With r2SCAN+rVV10, we obtain for (diisopropylamino)silane adsorbed on a full inhibitor layer of butanethiol (bound by BuSH → C4H9* + S* + ½ H2; 2.7 per nm²), less one molecule per cell, on bare W(110) (1.48 nm² cell) a shortest adsorbate–surface Si–W distance (Si of the adsorbate, W of the surface) of 2.54 Å, a z(Si, precursor) − z(top heavy atom, undisturbed layer) of -2.5 Å and a Bader charge of the adsorbate of -0.68 e.